Simulation summary

At the r2SCAN-L level, As incorporated on the Au sublattice in Pd₃AuTe₈ (C2/m) (1-in-4 replacement) shows a density of electronic states g(E) within roughly 0.4 eV on either side of the Fermi level of 0.498 states/eV per atom.